CoZnSnO4 [Imma, orthorhombic], neutral Sn on the Co site (Sn_Co), calculated in a cell of 28 atoms
functional: PBE0
remark: doubtful: the moment doesn't fit the electron count, so bands are partly filled on this k-mesh
total magnetization of the cell: 7.75 Bohr magnetons
maximum site-projected spin moment: 2.634 Bohr magnetons

β-SeO2 [Pmc21, orthorhombic], substitutional Fe on the Se site (Fe_Se) (site 2 of 2), substitution level 1/8
functional: r2SCAN meta-GGA
total magnetization of the cell: 4 Bohr magnetons
maximum site-projected spin moment: 2.935 Bohr magnetons

BiAt [C2/m, monoclinic], substitutional Te on the Bi site (Te_Bi) (5-fold site), substitution level 1/12
functional: MS0
remark: doubtful: the moment doesn't fit the electron count, so bands are partly filled on this k-mesh
total magnetization of the cell: 0.519 Bohr magnetons
maximum site-projected spin moment: 0.156 Bohr magnetons

high-pressure Ama2 LiBH4, neutral Cu interstitial (Cu_i), calculated in a cell of 48 atoms
functional: TASK
remark: doubtful
total magnetization of the cell: 0.998 Bohr magnetons